First-principles data

rupture of the Si–N linkage upon HF2⁻ attack on Si(NHSiH3)(NH2)2–NH2 (a molecular model of silicon nitride) in aqueous media, extra explicit waters: 3, etchant: 1 M, mechanism: associative, path: alternative to the lowest found by PBE0-D3(BJ)/SMD//B3LYP-D4 (remark: this method missed its lab check; ωB97M-V's Si-N barriers are far below those from measured etch rates) => ΔG‡ at 25 °C (maximum rise in G from the reactants or any prior minimum) 37.3 kJ mol⁻¹
formation of the TaF⁻ product ion from gas-phase TaF(OH)⁻ by OH loss by ωB97M-V//ωB97X-D3(BJ) (remark: not checked against measurements; a ground state's spin is unsure) => 0 K dissociation energy 5.89 eV